Simulation summary

B20 NiSi [P213] / PBE / density of states within about 0.2 eV of the Fermi level 0.340 states/eV per atom
Co3Pt2Ni3 [Pm], +4.5% uniaxial strain along [010], other dimensions held / PBEsol / density of states within about 0.2 eV of the Fermi level 1.260 states/eV per atom / spin polarisation near the Fermi level -72.02 % / largest spin moment on one atom 1.842 μB / energy relative to the unstrained cell 27.99 meV/atom / uniaxial stress, positive in tension 15.36 GPa